First-principles data

formula  space group  case  functional  remark  result
bare GaN(10-10)  -  C atom (bonded to H, 2 C and Ru; C-C 1.42 to 1.43 Å, C-Ru 2.13 Å; one of 7 alike) of intact adsorbed RuCp2, coverage 1.01 per nm²  HSE06 ΔSCF on r²SCAN+rVV10 geometries  not checked against measurements; partly dissociated, with a bond stretched by over 18%  core-level C 1s binding-energy shift (relative to C bonded to H, 2 C and Ru in gaseous RuCp2) -0.38 eV
wurtzite ZnO  P63mc  Al on Zn's site next to Sn on Zn's site, charge +1, Cs symmetry, local vibrational mode: the 3rd highest of 7  HSE06 at r²SCAN's lattice  its lab check passed, but had no case like this; the structure may be metastable in r2SCAN  harmonic wavenumber 690 cm-1
oxygen vacancy near the interface of (1-100)-oriented GaN with SiO2  -  1.5 Å from interface 1 in a-SiO2, coordinated by 2 Si  TASK  one site in one model; shallow levels aren't counted; the defect moves or rebonds away from this site  stable charge with the Fermi level at the VBM of GaN 2 e; stable charge with the Fermi level at the CBM of GaN 0.00 e
oxygen vacancy (V_O) in the vicinity of the β-Ga2O3(-201)/amorphous SiO2 interface  -  3.7 Å into the β-Ga2O3 from interface 1, at a site bonded to 3 Ga, Fermi level at the VBM of β-Ga2O3, against O2 molecules  HISS  one site in one model; not converged with the cell's size; not checked against measurements  formation energy (charge +1) 1.67 eV
Cr impurity at the bcc-Mo Σ13(510)[001] STGB  -  solute on the Mo site 3.0 Å away from the interface plane, boundary area of 0.76 nm² per solute atom  r2SCAN meta-GGA  this method missed its lab check  segregation energy from a substitutional site in bulk Mo (negative if bound) -0.12 eV
2-atom titanium cluster supported on hydroxylated α-Al2O3(0001) bearing 15.3 bridging OH per square nanometre  -  energetically lowest form found, including reactive binding to the surface  r²SCAN+rVV10  it reacts with the surface, and a lower structure may well be missing  net Bader charge on the cluster 2.88 e; net Hirshfeld spin moment on the cluster 3.4 μB; adhesion energy against the free cluster frozen in this shape (positive if bound) 8.20 eV
amorphous Ga-Zn oxide (Ga:Zn = 1:1)  -  Zn atom (bonded to 4 O; 3.65 Å from the defect) at interstitial H (charge -1; as H on metal; nearest metals Zn at 1.6 Å, Zn at 1.8 Å, Ga at 2.9 Å, Zn at 3.2 Å and Zn at 3.3 Å)  LAK on r²SCAN geometries  such values missed their lab check; a learned potential made the glass; usually not the lowest form at this charge  quadrupole coupling C_Q of ⁶⁷Zn 20.5 MHz
ferroelectric SrBi2Ta2O9  -  Pd interstitial defect  DD-RSH-CAM  a lower state may be missing; less sure for a partly filled d or f shell; this method missed its lab check  transition level above valence band (+4/+2) 1.40 eV; transition level below conduction band (+4/+2) 3.04 eV; transition level above valence band (+2/+1) 2.64 eV; transition level below conduction band (+2/+1) 1.79 eV; transition level above valence band (+1/0) 3.29 eV; transition level below conduction band (+1/0) 1.14 eV
non-crystalline SiO2 carrying 4.1 OH per nm² of surface  -  Cl atom (in a molecule with no bond to the surface; bonded to W; one of 6 alike) of intact adsorbed WCl6, adsorbed at a surface density of 0.69 × 10¹⁴ per cm²  r²SCAN ΔSCF on r²SCAN+rVV10 geometries  not checked against measurements; one small patch, and a learned potential made the glass; the surface is metastable, as it has a lower form  initial-state part of the Cl 2p3/2 shift (relative to Cl bonded to W in gaseous WCl6) 0.29 eV
bare AlN (10-10) substrate  -  intact adsorbed N2H4, adsorbed at a surface density of 1.08 × 10¹⁴ per cm²  r²SCAN on r²SCAN+rVV10 geometries  -  shift of the vacuum level by the adsorbate (relative to the adsorbate-free surface) -1.37 eV
rearranged form of amorphous InGaZnO4 with OH, then modified (OH replaced by Br: 6.9 per nm²)  -  recoil ejection of ZnBr from the surface, kick along the outward normal to the group ZnBr as a whole with ligands that it shared with its neighbours, which has 2 Zn-O, 1 Zn-Br, 1 Br-In and 1 Br-Zn bonds to the surface and whose Zn lies 1.66 Å below the highest atom, 1.16 nm² cell at 0 K, one trajectory after a recoil of 4.775 eV, the departing fragment being the kicked atoms with any ligands that hung on them, less any that have broken away  r²SCAN molecular dynamics  may be off, as the trajectory didn't conserve energy well; a learned potential made the glass  rise of the departing fragment (at 218.04 fs) 3.52 Å; rise of the departing fragment (at 269.03 fs) 4.02 Å; rise of the departing fragment (at 326.03 fs) 4.52 Å; rise of the departing fragment (at 371.03 fs) 5.01 Å; rise of the departing fragment (at 449.03 fs) 5.52 Å; rise of the departing fragment (at 524.03 fs) 6.02 Å
amorphous Ga-Zn mixed oxide with a molar Ga-to-Zn ratio of 2:1  -  O atom (bonded to 2 Ga and 2 Zn at 1.88 to 2.37 Å), pristine, quenched model 5  HSE06 on r²SCAN geometries  such values missed their lab check; a learned potential made the glass  quadrupole coupling C_Q of ¹⁷O 6.10 MHz
aqueous Ge(SiH3)(OH)2-SiH3 + OH⁻ reaction (Ge–Si cleavage, SiGe cluster model)  -  1 M etchant, 6 more waters treated explicitly, associative channel  LC-ωPBE-D3(BJ)/SMD//B3LYP-D4  this method missed its lab check  Gibbs energy of the reactant complex relative to the separated reactants (25 °C) 3.6 kJ/mol; Gibbs energy of the first transition state relative to the separated reactants (Ge-O forms and 2 H transfers, 25 °C) 30.2 kJ/mol; Gibbs energy of the first intermediate relative to the separated reactants (adduct, 25 °C) 23.2 kJ/mol; Gibbs energy of the second transition state relative to the separated reactants (Ge-Si breaks, 25 °C) 85.4 kJ/mol; Gibbs energy of the second intermediate relative to the separated reactants (with the bond broken and a new group on the center, 25 °C) 75.5 kJ/mol; Gibbs energy of the third transition state relative to the separated reactants (H transfer, 25 °C) 80.2 kJ/mol
clean Ta(110)  -  ordered monolayer of the carboxylic acid C13H23F3O2 (R-COOH → RCOO* + ½ H2, R = 12,12,12-trifluorododecyl), 3.72 molecules per square nanometre, with 2 in the computational cell  optB88-vdW on rev-vdW-DF2 geometries  not checked against measurements; noisy by about 0.05 eV  work function of the uncoated surface 4.99 eV
reaction Ru(chd)(CO)3* + O* → Ru(CO)3* + cyclo[CH(O)CH2CH2CHCHCH]* on Ru(10-11)  -  chd: 1,3-cyclohexadiene  RPBE//rev-vdW-DF2  only an estimate, as no saddle converged  activation barrier from the separately adsorbed reactants 2.14 eV
amorphous GeS2  -  reaction S-S + HBr → S-Br + H-S of one molecule with one S-S bond, at one 2.06 Å bond picked as typical, with the attacked S bonded to 1 S and 1 Ge, and the leaving S to 1 S and 1 Ge at an angle of 102° to the bond, at the transition state  r²SCAN+rVV10  a learned potential made the glass; the highest of 2 saddles; a higher saddle may lie on the way  distance from the attacked S to the leaving S 2.03 Å; distance from the attacked S to the molecule's Br 3.58 Å; distance from the molecule's Br to the transferred H 3.05 Å; distance from the leaving S to the transferred H 1.38 Å
clean rutile GeO2(110)  -  ordered monolayer of the amine C4H11N (R-NH2 → RNH2*, R = butyl), 3.74 molecules per square nanometre, with 2 in the computational cell  rev-vdW-DF2  this kind of calculation missed its lab check; sensitive to the slab's thickness; such changes were mostly too negative  change in work function on coating (the step in the vacuum level, with no band bending) -3.24 eV
NbCl5(ads) → NbCl4(ads) + Cl(ads) on NbSi2(10-12) (Si termination, Nb precoverage 16.9 nm⁻²)  -  surface cell area 1.53 nm²  optB88-vdW//rev-vdW-DF2  the same calculation in rev-vdW-DF2 missed its lab check on clean surfaces' barriers; the surface itself rearranges; counts from the reactant's rearranged layer; the top may be too high, as its layer is in a higher form than the reactant's; the layer is metastable; only an estimate, as no saddle converged; the clean surface's value is doubtful  energy of the transition state less that on the clean surface, both relative to the gas -4.45 eV
pseudomorphic Al0.25Ga0.75N on GaN(0001)  -  Ga atom (bonded to 3 N at 1.94 Å; 2.0 Å from the defect's centre; 4.2 Å into the Al0.25Ga0.75N from the interface at the Ga face (0001) of GaN) at an N vacancy (charge +1; 3.5 Å into the Al0.25Ga0.75N from the interface at the Ga face (0001) of GaN) in a stack  r²SCAN ΔSCF on HSE06 geometries  atoms' shifts narrowly missed their lab check; one small model of the interface; the alloy is an ordered stand-in; includes this model's interface dipole  core-level Ga 2p binding-energy shift (relative to the mean line inside the GaN without the defect) 0.61 eV
one-SH-one-H-per-dimer Ge(100)-(2×1) with all SH on the same side of the row  -  etch step (*Ge)2(*GeH)Ge(SH) + HF(g) → (*Ge)(*GeH)GeF(SH) + *GeH (HF breaking the Ge-Ge back bond), the site Ge atom begins bonded to S at 2.26 Å and to Ge at 2.45, 2.46, 2.50 Å, 1.28 nm² lateral cell  r²SCAN+rVV10  -  zero-point correction to the activation barrier (from the adsorbed state) -0.11 eV; zero-point correction to the transition-state energy (relative to the separated reactants) -0.05 eV; zero-point correction to the adsorption energy before reaction 0.06 eV; zero-point correction to the reaction energy (from the separated reactants to the product) 0.00 eV
gaseous Nb(O)H(OiPr)2  -  name: hydridodiisopropoxooxoniobium  binary-encounter-Bethe (BEB) theory on Hartree-Fock orbitals with an ωB97M-V threshold  not checked against measurements  electron-impact ionization rate coefficient (Maxwellian electrons, kT = 2 eV) 2.4e-16 m³/s; electron-impact ionization rate coefficient (Maxwellian electrons, kT = 3 eV) 2.6e-15 m³/s; electron-impact ionization rate coefficient (Maxwellian electrons, kT = 5 eV) 2.2e-14 m³/s; electron-impact ionization rate coefficient (Maxwellian electrons, kT = 10 eV) 1.4e-13 m³/s
Pt(CH2CHCH2)2/Pt(111)  -  -  detailed balance with unit sticking on r²SCAN+rVV10//rev-vdW-DF2  the same calculation in rev-vdW-DF2 missed its lab check on binding energies  log10 of the desorption rate constant in s⁻¹ (200 °C) -21.6; log10 of the desorption rate constant in s⁻¹ (300 °C) -14.6; log10 of the desorption rate constant in s⁻¹ (400 °C) -9.7
MoCl5 on Ta-ended bare θ-TaN(0001)  -  coverage 1.12 per nm², reacted: split into MoCl2 (on Ta) and 3 × Cl (on Ta), 3 Mo-Cl bonds opened  r²SCAN+rVV10 in VASP  this method missed its lab check; may be in another magnetic state; the surface is metastable, as it has a lower form  reactive adsorption energy from the gas (negative if exothermic) -10.71 eV
non-polar orthorhombic (Pbcn) Hf0.5Zr0.5O2  -  clamped to the polar phase's (011) plane at +2% biaxial strain, in its own lowest orientation, one quasi-random Hf16Zr16O64 cell  r²SCAN+rVV10  -  volume per cation site 36.51 Å³; mean in-plane stress (positive if tensile) -1.8 GPa